Computed values

With HSE06 hybrid DFT, we obtain for monoclinic (P21/c) Hf0.5Zr0.5O2 with Gd on 12.5% of the cation sites and Ta on 12.5% of the cation sites (stress-free, one quasi-random Hf12Zr12Gd4Ta4O64 cell) (remark: not checked against measurements) a min(a_pc, b_pc, c_pc) of 5.164 angstrom, an intermediate pseudocubic lattice parameter of 5.216 angstrom and a largest pseudocubic lattice parameter of 5.341 angstrom.
Calculations on ZrO2 in the centrosymmetric, antipolar orthorhombic Pbca structure (clamped to the polar phase's (111) plane at -2% biaxial strain, in its own lowest orientation) with DFT-LDA (remark: not checked against measurements) yield a min(a_pc, b_pc, c_pc) of 4.959 angstrom, an intermediate pseudocubic lattice parameter of 4.995 angstrom and a largest pseudocubic lattice parameter of 5.171 angstrom.
Calculations on Hf0.5Zr0.5O2:Ce (Pca2₁, Ce on 6.25% of cation sites) (clamped to the polar phase's (111) plane at -1% biaxial strain, in its own lowest orientation, one quasi-random Hf15Zr15Ce2O64 cell) with DFT-LDA (remark: not checked against measurements) yield a min(a_pc, b_pc, c_pc) of 5.013 angstrom, an intermediate pseudocubic lattice parameter of 5.032 angstrom and a largest pseudocubic lattice parameter of 5.186 angstrom.
With r2SCAN+rVV10, we obtain for tin-doped HfO2, antipolar orthorhombic phase (Pbca), dopant concentration 37.5% of cation sites (stress-free, one quasi-random Hf20Sn12O64 cell) (remark: not checked against measurements) a min(a_pc, b_pc, c_pc) of 4.991 angstrom, an intermediate pseudocubic lattice parameter of 5.050 angstrom and a largest pseudocubic lattice parameter of 5.202 angstrom.
Calculations on antipolar orthorhombic (Pbca) HfO2 co-doped with 3.12 cat.% Sc and 3.12 cat.% Nb (stress-free, one quasi-random Hf30ScNbO64 cell) with r2SCAN+rVV10 (remark: not checked against measurements) yield a min(a_pc, b_pc, c_pc) of 4.986 angstrom, an intermediate pseudocubic lattice parameter of 5.044 angstrom and a largest pseudocubic lattice parameter of 5.214 angstrom.
Calculations on polar Pca2₁ HfO2 containing Ca on 3.12% of cation sites together with compensating O-site vacancies on 1.56% of O sites (clamped to the polar phase's (001) plane at -3% biaxial strain, in its own lowest orientation, one quasi-random Hf31CaO63 cell) with r2SCAN meta-GGA (remark: not checked against measurements) yield a min(a_pc, b_pc, c_pc) of 4.883 angstrom, an intermediate pseudocubic lattice parameter of 5.093 angstrom and a largest pseudocubic lattice parameter of 5.309 angstrom.
Calculations on monoclinic HfO2, space group P21/c, doped with scandium (12.5% of cation sites) and containing 3.12% compensating oxygen vacancies (clamped to the polar phase's (111) plane at +2% biaxial strain, in its own lowest orientation, one quasi-random Hf28Sc4O62 cell) with r2SCAN meta-GGA (remark: not checked against measurements) yield a min(a_pc, b_pc, c_pc) of 4.963 angstrom, an intermediate pseudocubic lattice parameter of 5.118 angstrom and a largest pseudocubic lattice parameter of 5.306 angstrom.
With r2SCAN meta-GGA, we obtain for monoclinic (P21/c) ZrO2 with Ca on 3.12% of the cation sites and Mo on 3.12% of the cation sites (stress-free, one quasi-random Zr30CaMoO64 cell) (remark: not checked against measurements) a min(a_pc, b_pc, c_pc) of 5.156 angstrom, an intermediate pseudocubic lattice parameter of 5.227 angstrom and a largest pseudocubic lattice parameter of 5.331 angstrom.
With r2SCAN+rVV10, we obtain for t-phase Hf0.75Zr0.25O2 (P42/nmc) with 12.5% La (cation-site basis) and 3.12% compensating O vacancies (O-site basis) (stress-free, one quasi-random Hf21Zr7La4O62 cell) (remark: not checked against measurements; the tetragonal cell is distorted, and is tetragonal only on average; nearer to cubic than to tetragonal) a min(a_pc, b_pc, c_pc) of 5.146 angstrom, an intermediate pseudocubic lattice parameter of 5.161 angstrom and a largest pseudocubic lattice parameter of 5.166 angstrom.
Calculations on monoclinic (P21/c) HfO2 with uncompensated vacancies on 3.12% of the O sites (clamped to the polar phase's (001) plane at -2% biaxial strain, in its own lowest orientation, Hf32O62 cell) with DFT-LDA (remark: not checked against measurements) yield a min(a_pc, b_pc, c_pc) of 4.874 angstrom, an intermediate pseudocubic lattice parameter of 5.079 angstrom and a largest pseudocubic lattice parameter of 5.280 angstrom.
Calculations on monoclinic (P21/c) ZrO2 with Se on 1.56% of the anion sites (stress-free, Zr32O63Se cell) with DFT-LDA (remark: not checked against measurements) yield a min(a_pc, b_pc, c_pc) of 5.094 angstrom, an intermediate pseudocubic lattice parameter of 5.212 angstrom and a largest pseudocubic lattice parameter of 5.220 angstrom.
With r2SCAN meta-GGA, we obtain for t-phase ZrO2 (P42/nmc) with 3.12% Mg (cation-site basis) and 1.56% compensating O vacancies (O-site basis) (clamped to the polar phase's (111) plane at -2% biaxial strain, in its own lowest orientation, one quasi-random Zr31MgO63 cell) (remark: not checked against measurements) a min(a_pc, b_pc, c_pc) of 5.083 angstrom, an intermediate pseudocubic lattice parameter of 5.085 angstrom and a largest pseudocubic lattice parameter of 5.224 angstrom.
Calculations on tetragonal (P42/nmc) ZrO2 with Al on 6.25% of the cation sites, Sc on 6.25% of the cation sites and compensating vacancies on 3.12% of the O sites (stress-free, one quasi-random Zr28Al2Sc2O62 cell) with DFT (PBEsol) (remark: not checked against measurements; the tetragonal cell is distorted, and is tetragonal only on average) yield a min(a_pc, b_pc, c_pc) of 5.065 angstrom, an intermediate pseudocubic lattice parameter of 5.072 angstrom and a largest pseudocubic lattice parameter of 5.139 angstrom.
Calculations on antipolar o-Hf0.5Zr0.5O2 (Pbca) with 6.25% Yb cation substitution compensated by 1.56% vacancies on the O sublattice (stress-free, one quasi-random Hf15Zr15Yb2O63 cell) with DFT-LDA (remark: not checked against measurements) yield a min(a_pc, b_pc, c_pc) of 4.980 angstrom, an intermediate pseudocubic lattice parameter of 5.040 angstrom and a largest pseudocubic lattice parameter of 5.201 angstrom.
Calculations on germanium-doped ZrO2, antipolar orthorhombic phase (Pbca), dopant concentration 3.12% of cation sites (stress-free, one quasi-random Zr31GeO64 cell) with r2SCAN+rVV10 (remark: not checked against measurements) yield a min(a_pc, b_pc, c_pc) of 5.027 angstrom, an intermediate pseudocubic lattice parameter of 5.075 angstrom and a largest pseudocubic lattice parameter of 5.246 angstrom.
Calculations on antipolar o-Hf0.5Zr0.5O2 (Pbca) with 3.12% Mg cation substitution compensated by 1.56% vacancies on the O sublattice (clamped to the polar phase's (111) plane at -2% biaxial strain, in its own lowest orientation, one quasi-random Zr16Hf15MgO63 cell) with DFT-LDA (remark: not checked against measurements) yield a min(a_pc, b_pc, c_pc) of 4.942 angstrom, an intermediate pseudocubic lattice parameter of 4.995 angstrom and a largest pseudocubic lattice parameter of 5.151 angstrom.